Relaxed structures from a DFT study of Rh on Ga's site in GaAl3P4 (P-43m)

They can include metastable forms and reference structures, such as a clean host or a free molecule. Learned potentials proposed many of the starting structures, and made any amorphous part.

A periodic cell (Al18Ga5P24Rh, charge -4), relaxed in DD-RSH-CAM:
48
Lattice="-5.4726 -5.4726 5.4726 -5.4726 5.4726 5.4726 -5.4726 0 -10.9453" pbc="T T T"
P -9.559 -1.368 -6.856
P -6.853 1.369 -6.871
Al -8.266 2.778 -5.562
Ga -5.471 0.017 -5.513
Al -8.287 -2.792 -5.421
P -9.652 -4.152 -4.153
P -6.838 -1.362 -4.126
P -9.578 1.395 -4.106
P -12.245 4.155 -4.147
Al -10.91 -2.779 -2.798
Al -8.23 0.002 -2.76
Al -11.032 2.762 -2.775
Al -5.483 -2.711 -2.721
Al -13.73 -0.064 -2.679
Al -2.654 0.071 -2.681
P -6.854 -4.105 -1.362
P -9.595 -1.359 -1.36
P -4.059 -1.377 -1.385
P -6.846 1.382 -1.394
P -9.574 4.086 -1.398
P -12.337 1.358 -1.348
Al -8.207 -2.708 0.004
Ga -10.977 -0.002 0.019
Ga -5.439 0.001 -0.026
Al -8.209 2.756 -0.003
P -4.077 1.359 1.341
P -9.568 -4.105 1.365
P -12.357 -1.376 1.376
P -6.814 -1.353 1.359
P -9.572 1.382 1.389
P -6.843 4.082 1.394
Al -10.939 -2.709 2.716
Al -2.682 -0.067 2.669
Al -13.758 0.071 2.674
Al -5.5 -2.782 2.789
Al -8.187 0.002 2.755
Al -5.384 2.759 2.77
P -6.763 -4.147 4.144
P -9.58 -1.362 4.12
P -6.84 1.396 4.103
P -4.158 4.149 4.134
Al -8.127 -2.788 5.414
Ga -10.949 0.014 5.509
Ga -5.469 -0.028 5.466
Rh -5.472 5.45 5.464
Al -8.148 2.783 5.557
P -6.85 -1.364 6.845
P -9.56 1.368 6.859

A periodic cell (Al18Ga5P24Rh, charge -3, net moment 1 μB), relaxed in DD-RSH-CAM:
48
Lattice="-5.4726 -5.4726 5.4726 -5.4726 5.4726 5.4726 -5.4726 0 -10.9453" pbc="T T T"
P -6.867 1.381 -6.863
P -9.575 -1.388 -6.838
Ga -10.937 -0.013 -5.478
Ga -5.485 0.021 -5.514
Al -8.249 2.803 -5.546
Al -8.256 -2.794 -5.431
P -9.581 -4.146 -4.095
P -12.297 -1.384 -4.116
P -6.846 -1.357 -4.124
P -9.578 1.416 -4.112
Al -10.906 -2.784 -2.777
Al -8.227 0.019 -2.763
Al -11.012 2.792 -2.773
Al -5.48 -2.71 -2.729
Al -13.679 -0.055 -2.718
Al -2.702 0.062 -2.728
P -9.582 -1.353 -1.369
P -4.076 -1.364 -1.39
P -12.316 1.373 -1.37
P -6.844 1.384 -1.39
P -9.566 4.101 -1.389
P -6.82 -4.094 -1.342
Al -8.201 -2.708 0.002
Rh -16.391 -0.003 0.014
Ga -10.958 0.014 0.008
Ga -5.446 0.008 -0.012
Al -8.206 2.756 -0.004
P -9.584 -4.092 1.345
P -12.333 -1.362 1.38
P -6.817 -1.359 1.374
P -1.35 -1.295 1.351
P -9.563 1.385 1.389
P -4.088 1.37 1.361
P -6.844 4.096 1.38
Al -10.931 -2.709 2.723
Al -2.724 -0.056 2.71
Al -13.697 0.065 2.725
Al -5.495 -2.799 2.781
Al -8.179 0.014 2.758
Al -5.402 2.782 2.76
P -6.801 -4.182 4.111
P -9.555 -1.367 4.119
P -6.831 1.41 4.109
Al -8.135 -2.804 5.424
Ga -10.921 0.012 5.509
Al -8.164 2.798 5.534
P -9.538 1.376 6.855
P -9.594 -1.299 9.567

A periodic cell (Al18Ga5P24Rh), relaxed in DD-RSH-CAM with forces of up to 0.10 eV/Å left:
48
Lattice="-5.4726 -5.4726 5.4726 -5.4726 5.4726 5.4726 -5.4726 0 -10.9453" pbc="T T T"
P -6.841 1.382 -6.836
Al -8.23 -2.788 -5.508
Ga -5.469 -0.007 -5.466
Al -8.182 2.8 -5.5
P -9.67 -4.247 -4.266
P -6.884 -1.393 -4.126
P -9.573 1.44 -4.13
Al -10.948 -2.81 -2.814
Al -5.489 -2.738 -2.76
Al -13.579 0.044 -2.83
Al -8.224 0.021 -2.767
Al -10.95 2.837 -2.785
Al -2.724 -0.007 -2.68
P -6.868 -4.103 -1.405
P -9.565 -1.415 -1.434
P -4.142 -1.37 -1.371
P -14.913 -1.229 -1.441
P -12.273 1.411 -1.425
P -6.849 1.361 -1.366
P -9.554 4.123 -1.38
Ga -10.92 -0.004 -0.053
Al -8.208 -2.74 -0.002
Ga -5.492 -0.006 0.044
Al -8.205 2.744 -0.002
P -9.552 -4.104 1.397
P -12.27 -1.367 1.364
P -6.849 -1.416 1.428
P -1.494 -1.212 1.426
P -9.565 1.363 1.361
P -4.142 1.409 1.416
P -6.859 4.129 1.376
Al -13.693 -0.012 2.674
Al -5.471 -2.811 2.811
Al -10.928 -2.737 2.753
Al -8.19 0.022 2.761
Al -2.834 0.045 2.823
Al -5.465 2.833 2.774
P -9.534 -1.389 4.119
P -4.138 -1.383 4.136
P -6.844 1.442 4.125
P -6.751 -4.247 4.267
Al -8.188 -2.784 5.5
Ga -10.946 -0.001 5.457
Ga -5.472 0.032 5.468
Al -8.232 2.802 5.499
Rh -5.466 5.224 5.465
P -6.804 -1.382 6.802
P -9.576 1.382 6.836

A periodic cell (Al18Ga5P24Rh, charge -1, net moment 1 μB), relaxed in DD-RSH-CAM with forces of up to 0.12 eV/Å left:
48
Lattice="-5.4726 -5.4726 5.4726 -5.4726 5.4726 5.4726 -5.4726 0 -10.9453" pbc="T T T"
P -6.869 1.401 -6.83
Al -8.259 -2.823 -5.455
Ga -5.497 0.002 -5.486
Al -8.222 2.828 -5.507
P -9.636 -4.261 -4.165
P -6.883 -1.386 -4.125
P -9.582 1.437 -4.12
Al -10.922 -2.819 -2.795
Al -13.58 0.022 -2.833
Al -8.234 0.018 -2.765
Al -10.971 2.829 -2.766
Al -5.491 -2.728 -2.746
Al -2.734 0.022 -2.733
P -14.941 -1.232 -1.473
P -6.836 -4.1 -1.364
P -9.582 -1.392 -1.407
P -4.118 -1.361 -1.39
P -12.289 1.401 -1.403
P -6.85 1.369 -1.385
P -9.56 4.115 -1.368
Al -8.207 -2.723 -0.002
Ga -10.938 0.005 -0.023
Ga -5.477 0.002 0.015
Al -8.207 2.739 -0.003
P -9.58 -4.1 1.359
P -12.296 -1.359 1.382
P -6.83 -1.394 1.405
P -9.566 1.37 1.379
P -4.129 1.397 1.395
P -6.855 4.117 1.361
P -1.473 -1.225 1.462
Al -10.926 -2.727 2.739
Al -13.681 0.022 2.726
Al -5.493 -2.825 2.791
Al -8.181 0.019 2.759
Al -2.834 0.026 2.827
Al -5.443 2.828 2.756
P -9.533 -1.385 4.118
P -4.143 -1.412 4.143
P -6.832 1.436 4.113
P -6.785 -4.263 4.166
Al -8.16 -2.821 5.45
Ga -10.918 0.004 5.479
Ga -5.47 0.017 5.468
Al -8.19 2.828 5.499
Rh -5.47 5.231 5.469
P -6.798 -1.41 6.793
P -9.542 1.401 6.825

A periodic cell (Al18Ga5P24Rh, net moment 2 μB), relaxed in HSE06:
48
Lattice="-5.4726 -5.4726 5.4726 -5.4726 5.4726 5.4726 -5.4726 0 -10.9453" pbc="T T T"
P -6.813 1.349 -6.862
Al -8.192 -2.716 -5.519
Ga -5.442 -0.008 -5.479
Al -8.173 2.702 -5.476
P -9.614 -4.132 -4.246
P -6.833 -1.373 -4.116
P -9.558 1.359 -4.108
Al -10.956 -2.759 -2.792
Al -10.938 2.74 -2.771
Al -13.689 0.01 -2.716
Al -8.2 -0.01 -2.743
Al -2.719 0.001 -2.675
Al -5.466 2.728 -2.73
P -6.88 -4.113 -1.407
P -9.573 -1.399 -1.402
P -4.114 -1.381 -1.354
P -12.297 1.378 -1.386
P -6.842 1.366 -1.364
P -9.564 4.098 -1.395
P -15.011 -1.355 -1.298
Al -8.213 -2.747 -0.008
Ga -10.94 -0.014 -0.025
Ga -5.477 0.002 0.017
Al -8.207 2.742 0.004
P -9.551 -4.111 1.391
P -12.294 -1.388 1.357
P -6.856 -1.378 1.373
P -9.58 1.365 1.357
P -4.12 1.391 1.394
P -6.854 4.107 1.398
Al -13.706 -0.021 2.666
Al -8.218 0.002 2.736
Al -2.731 0.001 2.717
Al -10.953 2.73 2.73
Al -5.484 -2.732 2.762
Al -5.478 2.761 2.79
P -9.598 -1.353 4.107
P -4.105 -1.351 4.089
P -6.859 1.366 4.111
P -6.829 -4.065 4.206
Al -8.247 -2.695 5.504
Ga -10.982 0.003 5.473
Ga -5.472 0.002 5.472
Al -8.235 2.712 5.489
Rh -5.502 5.448 5.45
P -6.853 -1.347 6.85
P -6.862 4.093 6.817
P -9.614 1.357 6.863
